{"compound": "Ca2SCl2", "space_group": "No. 166", "system": "nanosheet, layer count 3", "method": "r²SCAN+D4", "electron affinity [eV]": 3.18}
{"compound": "(100) BaBiS2F surface", "space_group": "No. 129", "system": "10.3 Å thick film", "method": "HSE06 hybrid DFT", "electron affinity [eV]": 4.44}